crystal  symmetry  functional  remark  net moment [μB/atom]
BaBe2Si2O7  Pmn2_1, orthorhombic  r²SCAN  -  0.00
disilicon hexabromide  C2/m, monoclinic  r²SCAN+D4  -  0.00
Mn2NiGaC  P4/mmm  r²SCAN  -  0.00
VRe3  Pm-3n  PBE  -  0.00
NaLi2AlP2  I-42d, tetragonal  r²SCANh  -  0.00
CrNbTcO6  P4_2nm, tetragonal  r²SCAN+U  -  0.00
CuMnSeI  P4/nmm, tetragonal  PBE  -  0.00
beryllium difluoride  I-4, tetragonal  r²SCAN  -  0.00
lutetium vanadate  P4/nbm, tetragonal  r²SCAN  -  0.00
La3Cu2AuBi4  I-42d  PBE  -  0.00
tantalum monoboride  Pnma, orthorhombic  PBE  -  0.00
TlInGeTe4  I-4, tetragonal  r²SCAN+rVV10  -  0.00
BaZnAsH  P4/nmm, tetragonal  PBE  -  0.00
Ac12Ni2Sn3  I4/mmm, tetragonal  r²SCAN  -  0.00
Li5Cr3O8  C2, monoclinic  r²SCAN  -  0.44
Ca2Ni3Al  R-3m, rhombohedral  r²SCAN  -  0.00
Sr2Fe3O6I  Fmm2, orthorhombic  r²SCAN  -  0.00
K5Mn3F12  P4/m  r²SCAN+U  -  0.20
calcium zirconium hexafluoride  Pmn2_1, orthorhombic  r²SCAN+rVV10  -  0.00
Bi2Se2S  R-3m  r²SCAN+rVV10  -  0.00
Sr2MgN2  I4/mmm, tetragonal  r²SCAN  -  0.00
Hf2Te3  R-3  r²SCAN+rVV10  -  0.00
Li3Ba2Sb4  Ibam  r²SCAN+rVV10  -  0.00
inverse perovskite Ba3PbO  Pm-3m, cubic  PBE  -  0.00
rutile titanium(IV) oxide  P4_2/mnm, tetragonal  r²SCAN+U  -  0.00
NaCl-type barium polonide  -  r²SCAN+rVV10  -  0.00
Ca2Mo3O8  P6_3mc, hexagonal  r²SCAN+U  -  0.00
hafnium tungstate  C2/m, monoclinic  HSE06  -  0.00
NaCdAs  P4/nmm, tetragonal  PBE  -  0.00
PrIrSi  P2_13, cubic  PBE  4f moments left out  0.00
sapphire (aluminum(III) oxide)  -  r²SCAN+U  -  0.00
NbIrSi  Pnma, orthorhombic  r²SCAN  -  0.00